r2SCAN+U gives KCuCrF6 (space group P4mm) a calculated bandgap energy of 1.1 eV.
r2SCAN meta-GGA predicts that CuCr2Se3Cl (space group P41) has a V/N of 20 Å³ per atom.
r2SCAN meta-GGA gives cubic double perovskite Ba2ScTaO6 a D_calc of 7.09 g/cm³, a formation energy ΔE_cp relative to the most competing phases of -103 meV/atom and a cohesive energy of 6.81 eV/atom.
r2SCAN meta-GGA predicts that intermetallic La2Pt2In (space group No. 127) has a D_calc of 10.49 g/cm³, a formation energy ΔE_cp relative to the most competing phases of 10 meV/atom, a cohesive energy of 5.49 eV/atom and a total density of states (TDOS) at E_F of 0.64 per eV per atom.